First-principles data

formula; space group; functional; result
ZrMo₂B₄; No. 71; DFT-r2SCAN; "Im ε_inter at ħω = 3 eV 14; Im ε_inter at ħω = 5 eV 14"
C₃H₂CuN₇; No. 14; r2SCAN+rVV10; "m*_DOS,h 17 m0; N_v at 300 K 1.8e+21 per cm³; splitting of the top two valence bands 0.00 eV"